1. TiCr2S6 in C2/m: HSE06 magnetic moment per atom 0.5 μB/atom